crystal & system & method & remark & ⁷⁵As isotropic hyperfine coupling constant a$_{iso}$ [MHz] & b(⁷⁵As) (anisotropic hf term, A∥ = a + 2b) [MHz] \\
\hline
ZB GaAs & Ta incorporated on the Ga sublattice, charge +1, spin 1/2, about D2d symmetry, nucleus: As with 4 Ga at 2.45 to 2.46 Å, 4.73 Å from the atom with the most spin, mean of 4 alike & DD-PBE0 on HSE06 geometries & the isotropic part lacks core polarization & -1.33 & 1.68 \\